DFT results

crystal  system  method  remark  result
gaseous ClF5  name: chlorine pentafluoride  binary-encounter-Bethe (BEB) theory on Hartree-Fock orbitals with an ωB97M-V threshold  not checked against measurements  peak total electron-impact ionization cross section 7.20 Å²; electron energy at the peak of the ionization cross section 126 eV
gaseous SiCl  name: chlorosilylidyne radical  binary-encounter-Bethe (BEB) theory on Hartree-Fock orbitals with an ωB97M-V threshold  -  peak total electron-impact ionization cross section 7.18 Å²